Relaxed structures from a DFT study of La on Hf's site in a stack of monoclinic HfO2(010) between TiN(001) electrodes with 3.7 more O per nm²

They can include metastable forms and reference structures, such as a clean host or a free molecule. Learned potentials proposed many of the starting structures, and made any amorphous part.

A periodic cell (Hf55LaN60O120Ti60), relaxed in r2SCAN:
296
Lattice="10.59 0 0 3.6134 10.0883 0 -0.6001 1.0899 30.2853" pbc="T T T"
N 8.751 0.357 0.063
N 4.67 1.216 0.106
N 11.136 2.066 0.102
N 7.019 2.896 0.105
N 2.928 3.759 0.076
N 9.392 4.546 0.131
N 11.791 6.221 0.083
N 7.655 7.097 0.096
N 3.517 7.976 0.071
N 10.011 8.754 0.141
N 5.905 9.666 0.1
N 5.298 5.444 0.161
N 6.72 0.794 2.118
N 2.604 1.644 2.11
N 9.084 2.471 2.113
N 4.968 3.316 2.117
N 11.457 4.155 2.119
N 7.339 4.997 2.146
N 3.234 5.853 2.118
N 9.709 6.66 2.117
N 5.597 7.543 2.106
N 12.068 8.349 2.11
N 7.965 9.202 2.141
N 3.845 10.051 2.105
Ti 8.776 0.361 2.164
Ti 4.665 1.2 2.183
Ti 11.137 2.061 2.161
Ti 7.027 2.908 2.187
Ti 2.909 3.749 2.172
Ti 9.399 4.562 2.185
Ti 5.294 5.435 2.196
Ti 11.768 6.241 2.184
Ti 7.651 7.101 2.191
Ti 3.535 7.967 2.176
Ti 10.014 8.766 2.191
Ti 5.903 9.641 2.173
Ti 9.091 2.466 4.247
Ti 4.97 3.314 4.242
Ti 5.598 7.535 4.235
Ti 12.069 8.366 4.245
N 8.774 0.373 4.266
Ti 6.723 0.789 4.265
N 4.662 1.216 4.265
Ti 2.601 1.643 4.261
N 11.14 2.058 4.263
N 7.031 2.893 4.272
N 2.918 3.744 4.256
Ti 11.458 4.153 4.286
N 9.398 4.569 4.27
Ti 7.34 4.985 4.293
N 5.286 5.423 4.269
Ti 3.234 5.85 4.268
N 11.764 6.259 4.265
Ti 9.703 6.669 4.262
N 7.651 7.097 4.262
N 3.539 7.95 4.26
N 10.019 8.776 4.273
Ti 7.967 9.205 4.288
N 5.906 9.627 4.257
Ti 3.847 10.053 4.278
Ti 4.659 1.232 6.346
Ti 2.923 3.752 6.34
Ti 5.287 5.419 6.34
Ti 11.759 6.276 6.346
Ti 7.642 7.084 6.336
Ti 3.539 7.957 6.346
Ti 5.91 9.612 6.343
Ti 8.778 0.373 6.368
N 6.72 0.788 6.418
N 2.604 1.637 6.412
Ti 0.548 2.068 6.365
N 9.093 2.468 6.421
Ti 7.035 2.88 6.356
N 4.972 3.318 6.388
N 11.459 4.169 6.421
Ti 9.403 4.55 6.354
N 7.341 4.977 6.424
N 3.229 5.859 6.413
N 9.703 6.666 6.412
N 5.598 7.522 6.384
N 12.07 8.365 6.41
Ti 10.027 8.772 6.358
N 7.968 9.204 6.413
N 3.853 10.048 6.414
N 8.777 0.369 8.425
N 4.654 1.216 8.423
N 7.032 2.857 8.426
N 2.925 3.764 8.388
N 5.283 5.423 8.435
N 11.737 6.295 8.448
N 7.638 7.075 8.371
N 3.546 7.971 8.401
N 5.918 9.624 8.424
N 0.574 2.071 8.463
N 9.421 4.541 8.459
N 10.006 8.763 8.451
Ti 7.989 9.248 8.539
Ti 6.756 0.852 8.578
Ti 2.578 1.591 8.551
Ti 4.867 3.334 8.633
Ti 11.517 4.233 8.583
Ti 7.306 4.902 8.576
Ti 3.267 5.939 8.564
Ti 9.645 6.609 8.561
Ti 5.707 7.501 8.64
Ti 3.83 9.971 8.58
Ti 9.186 2.485 8.698
Ti 11.979 8.345 8.704
O 4.79 3.274 10.431
O 9.266 6.63 10.444
O 5.816 7.583 10.442
O 6.996 0.944 10.531
O 2.386 1.495 10.521
O 1.261 4.243 10.514
O 7.3 4.504 10.473
O 3.236 6.368 10.451
O 8.183 9.33 10.496
O 3.622 9.842 10.522
O 9.447 2.265 10.572
O 11.72 8.547 10.568
Hf 6.379 2.73 11.444
Hf 9.781 8.354 11.434
Hf 0.796 2.472 11.453
Hf 4.211 8.037 11.48
Hf 12.418 10.465 11.639
Hf 7.114 10.468 11.88
Hf 2.57 5.236 11.981
Hf 8.064 5.638 11.953
O 5.056 1.51 12.539
O 10.278 1.413 12.777
O 4.105 6.547 12.816
O 9.536 6.832 12.839
O 5.629 9.167 12.757
O 10.966 9.307 12.841
O 6.509 4.126 12.944
O 2.926 9.032 12.887
O 7.659 1.734 12.955
O 1.152 3.914 12.985
O 9.097 4.296 12.984
O 8.324 9.156 13.046
O 2.314 1.597 13.08
O 3.775 4.088 13.078
O 12.135 6.49 13.127
O 6.844 6.613 13.171
Hf 5.238 5.399 14.019
Hf 10.547 5.43 14.017
Hf 4.428 10.403 14.03
Hf 9.728 10.492 14.024
Hf 7.93 3.27 14.41
Hf 12.352 8.121 14.413
Hf 2.613 3.129 14.506
Hf 7.071 8.177 14.482
O 6.363 2.047 15.225
O 5.407 7.093 15.197
O 1.041 1.974 15.257
O 10.747 7.012 15.273
O 3.25 9.406 15.377
O 11.027 9.428 15.352
O 1.412 4.507 15.55
O 9.339 4.626 15.539
O 5.875 9.564 15.51
O 8.494 9.575 15.532
O 9.083 2.187 15.573
O 4.059 4.504 15.559
O 6.691 4.54 15.572
O 3.671 2.01 15.816
O 2.731 7.055 15.858
O 8.018 7.103 15.885
Hf 5.289 3.136 16.619
Hf 10.609 3.169 16.578
Hf 4.419 8.154 16.616
Hf 9.705 8.152 16.61
Hf 7.135 10.437 17.043
La 12.313 10.531 16.954
Hf 2.667 5.403 17.068
Hf 7.962 5.391 17.075
O 5.251 1.409 17.73
O 4.374 6.438 17.74
O 0.033 1.539 17.79
O 9.633 6.461 17.781
O 6.529 4.019 18.112
O 1.255 4.053 18.101
O 5.703 9.073 18.053
O 3.891 3.987 18.168
O 9.164 3.99 18.163
O 3.129 8.983 18.219
O 10.862 8.981 18.169
O 8.294 9.061 18.165
O 2.627 1.415 18.537
O 1.719 6.485 18.51
O 7.006 6.468 18.518
O 7.802 1.448 18.744
Hf 5.296 5.4 19.213
Hf 10.598 5.409 19.215
Hf 4.463 10.454 19.177
Hf 9.725 10.464 19.255
Hf 2.595 3.137 19.642
Hf 7.041 8.196 19.626
Hf 12.337 8.213 19.622
Hf 7.867 3.175 19.692
O 5.323 7.129 20.327
O 0.886 2.076 20.359
O 6.105 2.112 20.4
O 10.642 7.102 20.373
O 4.005 4.548 20.683
O 9.32 4.557 20.703
O 3.165 9.623 20.695
O 5.817 9.574 20.743
O 8.453 9.588 20.703
O 1.366 4.528 20.767
O 6.644 4.562 20.805
O 11.102 9.575 20.79
O 3.492 2.104 21.145
O 2.691 7.137 21.083
O 7.989 7.131 21.089
O 8.82 2.127 21.158
Hf 10.536 3.141 21.794
Hf 5.2 3.173 21.826
Hf 4.377 8.205 21.759
Hf 9.691 8.186 21.791
Hf 2.618 5.423 22.213
Hf 7.931 5.449 22.24
Hf 7.067 10.454 22.224
Hf 12.383 10.476 22.226
O -0.124 1.466 23.008
O 5.111 1.498 23.021
O 4.313 6.506 22.963
O 9.607 6.519 23.004
O 1.199 4 23.312
O 3.815 4.04 23.324
O 9.158 4.07 23.347
O 2.994 9.077 23.304
O 5.637 9.053 23.266
O 8.292 9.086 23.285
O 10.953 9.065 23.297
O 6.474 4.037 23.35
O 7.787 1.5 23.619
O 1.622 6.496 23.602
O 2.487 1.399 23.705
O 6.944 6.503 23.653
Hf 9.759 10.458 24.33
Hf 5.263 5.441 24.369
Hf 10.595 5.405 24.388
Hf 4.414 10.386 24.384
Hf 2.611 3.097 24.799
Hf 7.925 3.201 24.794
Hf 7.097 8.226 24.819
Hf 12.372 8.173 24.803
O 6.427 1.923 25.736
O 5.495 7.003 25.666
O 10.784 7.092 25.669
O 1.051 1.809 25.85
O 4.004 4.454 25.79
O 3.237 9.327 25.814
O 8.576 9.522 25.754
O 1.358 4.333 25.909
O 9.373 4.563 25.882
O 5.807 9.503 25.87
O 11.198 9.675 25.851
O 9.045 2.093 26.046
O 2.804 6.789 25.981
O 8.219 7.071 26.024
O 6.7 4.439 26.076
O 3.659 2.019 26.289
Hf 9.778 8.346 26.835
Hf 5.224 3.134 26.948
Hf 4.263 7.993 26.86
Hf 10.505 3.143 27.186
Hf 8.108 5.568 27.339
Hf 7.935 1.042 27.379
Hf 2.559 5.258 27.368
Hf 5.946 10.882 27.385
O 9.879 1.262 28.246
O 11.208 5.056 28.225
O 6.339 2.019 28.297
O 1.722 2.593 28.271
O 8.721 3.77 28.285
O 4.155 4.281 28.322
O 5.034 9.108 28.345
O 11.085 9.357 28.308
O 6.52 6.031 28.38
O 3.07 6.972 28.369
O 9.111 7.229 28.373
O 7.537 10.342 28.385
Ti 10.949 5.263 30.101
Ti 3.155 11.123 30.131
Ti 1.968 2.675 30.244
Ti 8.507 3.639 30.244
Ti 6.631 6.108 30.185
Ti 5.031 8.706 30.246
Ti 11.413 9.374 30.236
Ti 7.469 10.276 30.185
Ti 6.146 1.928 30.271
Ti 4.349 4.362 30.276
Ti 2.692 6.996 30.254
Ti 9.07 7.671 30.253

A periodic cell (Hf55LaN60O120Ti60), relaxed in HSE06:
296
Lattice="10.59 0 0 3.6134 10.0883 0 -0.6001 1.0899 30.2853" pbc="T T T"
Ti 6.758 0.856 0.017
Ti 4.935 3.257 0.022
N 8.744 0.361 0.106
N 4.67 1.219 0.14
N 11.137 2.064 0.134
N 7.017 2.891 0.139
N 2.934 3.754 0.114
N 11.791 6.224 0.111
N 7.653 7.098 0.123
N 3.515 7.976 0.1
N 5.899 9.664 0.137
N 9.395 4.546 0.165
N 5.296 5.447 0.188
N 10.012 8.75 0.17
N 6.719 0.795 2.119
N 2.601 1.642 2.111
N 9.085 2.475 2.115
N 4.967 3.316 2.12
N 11.46 4.156 2.116
N 7.337 4.998 2.149
N 3.234 5.854 2.119
N 9.708 6.656 2.117
N 5.595 7.545 2.108
N 12.065 8.347 2.111
N 7.966 9.201 2.146
N 3.839 10.051 2.107
Ti 8.777 0.358 2.199
Ti 4.662 1.196 2.212
Ti 11.133 2.062 2.194
Ti 7.031 2.914 2.217
Ti 2.906 3.753 2.203
Ti 9.406 4.569 2.218
Ti 5.29 5.442 2.221
Ti 11.772 6.238 2.216
Ti 7.651 7.101 2.217
Ti 3.527 7.968 2.208
Ti 10.018 8.757 2.219
Ti 5.894 9.634 2.205
Ti 9.086 2.462 4.245
Ti 4.969 3.308 4.243
Ti 5.605 7.537 4.239
Ti 12.064 8.373 4.247
N 8.772 0.374 4.265
Ti 6.716 0.79 4.263
N 4.661 1.216 4.264
Ti 2.605 1.64 4.259
N 11.14 2.056 4.263
N 7.029 2.892 4.272
N 2.92 3.742 4.255
Ti 11.46 4.146 4.281
N 9.397 4.569 4.269
Ti 7.331 4.983 4.287
N 5.287 5.422 4.268
Ti 3.243 5.845 4.266
N 11.762 6.26 4.264
Ti 9.692 6.675 4.261
N 7.648 7.098 4.261
N 3.538 7.95 4.259
N 10.015 8.778 4.272
Ti 7.966 9.211 4.284
N 5.906 9.627 4.256
Ti 3.849 10.056 4.276
Ti 8.779 0.372 6.332
Ti 4.659 1.237 6.314
Ti 0.545 2.072 6.327
Ti 7.042 2.886 6.321
Ti 2.916 3.761 6.309
Ti 9.408 4.549 6.32
Ti 5.284 5.418 6.312
Ti 11.754 6.278 6.311
Ti 7.644 7.076 6.307
Ti 3.53 7.949 6.31
Ti 10.028 8.769 6.324
Ti 5.903 9.607 6.31
N 6.72 0.79 6.413
N 2.602 1.636 6.408
N 9.096 2.469 6.416
N 4.969 3.319 6.38
N 11.46 4.171 6.418
N 7.34 4.975 6.419
N 3.227 5.862 6.411
N 9.701 6.664 6.409
N 5.598 7.522 6.378
N 12.065 8.363 6.408
N 7.968 9.204 6.407
N 3.85 10.045 6.409
N 7.639 7.073 8.34
N 8.775 0.371 8.389
N 4.652 1.213 8.387
N 0.579 2.067 8.417
N 7.037 2.858 8.387
N 2.922 3.768 8.357
N 9.421 4.542 8.427
N 5.282 5.422 8.405
N 11.735 6.292 8.417
N 3.539 7.971 8.364
N 9.998 8.767 8.41
N 5.918 9.628 8.388
Ti 6.77 0.871 8.544
Ti 2.563 1.573 8.52
Ti 3.269 5.953 8.54
Ti 9.629 6.596 8.533
Ti 8.002 9.263 8.505
Ti 3.816 9.953 8.546
Ti 4.851 3.335 8.588
Ti 11.53 4.247 8.558
Ti 7.3 4.888 8.551
Ti 5.717 7.502 8.591
Ti 9.203 2.489 8.662
Ti 11.96 8.342 8.661
O 4.796 3.261 10.379
O 7.305 4.501 10.445
O 3.228 6.37 10.421
O 9.261 6.632 10.409
O 5.803 7.601 10.387
O 7.014 0.977 10.488
O 2.375 1.483 10.487
O 9.476 2.259 10.526
O 1.267 4.236 10.48
O 11.694 8.555 10.521
O 8.192 9.336 10.465
O 3.603 9.816 10.477
Hf 0.804 2.474 11.432
Hf 6.365 2.732 11.424
Hf 9.779 8.346 11.409
Hf 4.218 8.035 11.451
Hf 12.418 10.463 11.6
Hf 7.113 10.461 11.849
Hf 8.064 5.63 11.935
Hf 2.573 5.243 11.962
O 5.055 1.499 12.506
O 10.281 1.399 12.735
O 5.628 9.172 12.732
O 4.114 6.534 12.777
O 9.542 6.819 12.804
O 10.964 9.31 12.812
O 7.654 1.736 12.934
O 6.512 4.135 12.922
O 2.925 9.027 12.861
O 1.155 3.923 12.961
O 9.092 4.3 12.984
O 8.319 9.156 13.026
O 2.311 1.597 13.054
O 3.769 4.092 13.068
O 12.142 6.486 13.125
O 6.851 6.611 13.159
Hf 5.238 5.401 14.006
Hf 10.547 5.433 14.008
Hf 4.426 10.402 14.008
Hf 9.727 10.492 14.003
Hf 7.921 3.265 14.398
Hf 12.348 8.128 14.397
Hf 2.603 3.13 14.49
Hf 7.068 8.176 14.47
O 1.016 1.983 15.222
O 6.329 2.059 15.187
O 10.739 7.027 15.249
O 5.401 7.098 15.177
O 11.026 9.441 15.341
O 3.247 9.407 15.359
O 1.408 4.501 15.543
O 4.054 4.503 15.548
O 9.339 4.625 15.532
O 5.87 9.563 15.497
O 8.489 9.573 15.517
O 9.048 2.197 15.602
O 6.689 4.536 15.562
O 3.649 2.02 15.822
O 2.723 7.065 15.856
O 8.015 7.109 15.881
Hf 5.28 3.136 16.612
Hf 10.6 3.165 16.575
Hf 4.415 8.154 16.608
Hf 9.7 8.156 16.603
Hf 7.133 10.44 17.037
La 12.323 10.517 16.956
Hf 2.665 5.406 17.06
Hf 7.963 5.394 17.067
O 5.246 1.409 17.719
O 4.372 6.439 17.731
O 0.034 1.534 17.78
O 9.632 6.464 17.772
O 5.703 9.079 18.046
O 6.525 4.027 18.106
O 1.251 4.059 18.097
O 3.887 3.997 18.166
O 9.162 4.003 18.166
O 3.131 8.988 18.218
O 10.863 8.989 18.164
O 8.294 9.068 18.162
O 2.625 1.413 18.541
O 1.716 6.483 18.511
O 7.004 6.467 18.518
O 7.795 1.452 18.728
Hf 5.296 5.405 19.213
Hf 10.597 5.413 19.215
Hf 4.467 10.457 19.18
Hf 9.727 10.469 19.252
Hf 2.592 3.137 19.642
Hf 7.041 8.194 19.625
Hf 12.335 8.209 19.625
Hf 7.864 3.172 19.691
O 5.326 7.132 20.326
O 0.889 2.078 20.361
O 6.109 2.114 20.401
O 10.644 7.106 20.373
O 4.006 4.542 20.687
O 9.321 4.552 20.709
O 3.167 9.615 20.698
O 5.82 9.569 20.747
O 8.455 9.584 20.704
O 1.367 4.523 20.774
O 6.645 4.557 20.809
O 11.105 9.571 20.792
O 2.693 7.138 21.09
O 7.991 7.133 21.096
O 3.496 2.107 21.151
O 8.823 2.127 21.16
Hf 10.536 3.14 21.803
Hf 5.2 3.171 21.834
Hf 4.377 8.204 21.767
Hf 9.69 8.186 21.797
Hf 2.621 5.424 22.221
Hf 7.935 5.45 22.247
Hf 7.072 10.458 22.231
Hf 12.386 10.48 22.233
O -0.124 1.464 23.014
O 5.115 1.495 23.027
O 4.314 6.504 22.969
O 9.609 6.516 23.009
O 1.199 4.006 23.325
O 3.818 4.046 23.337
O 2.996 9.083 23.311
O 5.64 9.062 23.274
O 8.295 9.091 23.295
O 10.955 9.074 23.304
O 6.476 4.041 23.361
O 9.157 4.075 23.364
O 7.792 1.498 23.641
O 1.626 6.492 23.621
O 2.49 1.402 23.721
O 6.946 6.501 23.669
Hf 9.763 10.461 24.346
Hf 5.264 5.443 24.381
Hf 10.595 5.407 24.406
Hf 4.42 10.39 24.397
Hf 2.608 3.098 24.819
Hf 7.927 3.201 24.815
Hf 7.097 8.222 24.831
Hf 12.371 8.172 24.812
O 5.489 7.006 25.678
O 10.779 7.099 25.676
O 6.429 1.923 25.762
O 4.007 4.455 25.808
O 3.24 9.323 25.817
O 8.579 9.517 25.764
O 1.056 1.807 25.871
O 1.358 4.329 25.937
O 9.372 4.567 25.905
O 5.804 9.497 25.887
O 11.192 9.668 25.874
O 2.798 6.801 26.013
O 9.039 2.108 26.087
O 6.699 4.434 26.096
O 8.211 7.082 26.059
O 3.659 2.029 26.313
Hf 4.262 8 26.878
Hf 9.774 8.343 26.855
Hf 5.223 3.142 26.975
Hf 10.503 3.143 27.227
Hf 7.925 1.042 27.4
Hf 2.559 5.266 27.393
Hf 8.104 5.571 27.368
Hf 5.96 10.879 27.402
O 9.849 1.268 28.29
O 6.347 2.033 28.329
O 1.706 2.558 28.312
O 8.736 3.795 28.327
O 11.231 5.046 28.269
O 11.075 9.365 28.341
O 4.143 4.273 28.351
O 6.53 6.01 28.43
O 3.073 6.971 28.401
O 9.115 7.227 28.4
O 5.03 9.112 28.37
O 7.531 10.356 28.434
Ti 10.967 5.266 30.146
Ti 6.617 6.108 30.229
Ti 7.483 10.275 30.227
Ti 3.135 11.119 30.165
Ti 1.952 2.655 30.276
Ti 8.519 3.658 30.277
Ti 2.706 7.01 30.28
Ti 9.065 7.656 30.277
Ti 5.036 8.72 30.269
Ti 11.397 9.36 30.26
